DFT results

According to r²SCAN+rVV10, Na4ZnP2 [R-3m] has an in-plane (ab) electron effective mass of 0.27 m_e and a m$_e$*[001] of 0.21 m_e.

At the r²SCAN+U level, orthorhombic perovskite FeTiO$_3$ shows an effective electron mass in the b direction of 1.3 m_e, a m$_e$*[001] of 1.6 m_e and an effective mass of electrons along the crystallographic a axis of 1.7 m_e.